First-principles data

When Fe4PdPt5 (P4/mmm) is calculated with r2SCAN + SOC, the magneto-crystalline anisotropy energy density K_MCA is 6.24 MJ/m³ and the E_MAE is 1.4 meV per magnetic atom.